DFT results

hexagonal Y2GeC (P63/mmc) / hybrid DFT (HSE06) / bulk modulus 89 GPa
tetragonal LaIr2Ga2 (P4/nmm) / DFT (r2SCAN) / bulk modulus 145 GPa
hexagonal LaTiZr6 (P-6m2) / MACE-MPA-0 (machine-learned potential) / volume 23.6 Å³/atom
PdNiCuSn (Pmmm) / optB86b-vdW / lowest optical phonon at the zone centre (negative if imaginary) 107.0 cm⁻¹
BaLuLiTe3 (P21/m) / hybrid DFT (HSE06) / energy of formation -1.65 eV/atom
tetragonal ordered AlTe0.5S0.5 (P4/mmm) / DFT (PBEsol) / volume 21.0 Å³/atom
monoclinic C8H10P2 (P21/c), at p = 1 GPa / r²SCAN+D3(BJ) / computed smallest direct gap 3.558 eV
orthorhombic Rh6NiPt (Cmmm) / DFT (r2SCAN) / net moment 0.31 μB/atom
trigonal TaTi2Se4Te2 (P3m1) / rev-vdW-DF2 / energy of formation -0.76 eV/atom
tetragonal YTiPt2 (P4/mmm) / RPA@r²SCAN / energy of formation -1.00 eV/atom
cubic Cr3Ni (Pm-3n) / DFT (LDA) / energy of formation 0.03 eV/atom
rhombohedral Fe2Sb3 (R-3c), biaxially strained by +1.5% in the (0001) plane / r²SCAN+rVV10 / computed band gap 0.00 eV
Ag2MgGeS4 (I-42m) / hybrid DFT (HSE06) / energy of formation -0.48 eV/atom
Ta5Nb2 (I4/mmm), -3% biaxial strain in the (001) plane / DFT (r2SCAN) / volume 17.6 Å³/atom
C4H4TlI3N2 (P-1), -0.75% uniaxial strain along [010] / r²SCAN+D3(BJ)+SOC / computed band gap 2.02 eV
Föppl-structure dilithium peroxide, +1.5% strain along [1-100], no Poisson relaxation / hybrid DFT (HSE06) / mean distance to the nearest neighbour 1.777 Å / shortest distance from Li to its first shell of neighbours 1.962 Å / longest distance from Li to its first shell of neighbours 2.170 Å
cubic HfAgF6 (Fm-3m) / DFT (LDA) (remark: doubtful: it includes the strain energy of another functional's geometry) / energy of formation -2.84 eV/atom
GaB5P6 (P3m1) / DFT (PBEsol) / energy of formation -0.28 eV/atom
orthorhombic Sc3Fe2RuSi3 (Amm2), biaxially strained by -3.6% in the (001) plane / DFT (PBEsol) / net moment 0.04 μB/atom
triclinic Li2PbMnCl6 (P-1), moments aligned ↑↑↓ / DFT (r2SCAN) / largest spin moment on one atom 4.440 μB / energy relative to the parallel start -1.236 meV per Mn atom
Y2AuCd (Fm-3m) / hybrid DFT (HSE06) / computed band gap 0.00 eV
tetragonal Cd4CuO5 (I4/m) / MACE-MPA-0 (machine-learned potential) / shear modulus (Hill average) 38.65 GPa / Young's modulus (Hill average) 105.3 GPa / Poisson's ratio (Hill average) 0.363 / longitudinal speed of sound in a polycrystal 4.842 km/s / transverse speed of sound in a polycrystal 2.247 km/s / elastic Debye temperature 321.5 K
ZrRu5Si4 (P4/mmm) / DFT (PBEsol) / density of states within about 0.2 eV of the Fermi level 0.389 states/eV per atom
orthorhombic VW3 (Immm), (010) biaxial strain, ε∥ = -2.4%, ε⊥ = 0 / MS-B86bl / density of states within about 0.2 eV of the Fermi level 0.387 states/eV per atom / mean Fermi velocity 7.518 10⁵ m/s